[DFT (LDA)] NbN [P63mc] (remark: doubtful: it includes the strain energy of another functional's geometry): E − E(P63/mmc, form 1) = 291.4 meV atom⁻¹